First-principles data

| Compound | Space group | Theory | Minimum optical phonon frequency ω_min at the Γ point (imaginary modes negative) [cm^-1] |
|---|---|---|---|
| CsS2O6 | R-3m | MACE-MPA-0 (machine-learned potential) | -550.5 |